compound & space group & functional & energy relative to the Pm ordering with 40% unlike pairs [meV/atom] \\
\hline
Pb3SnSeSTe2 & Cm & GGA-PBEsol & -1.971 \\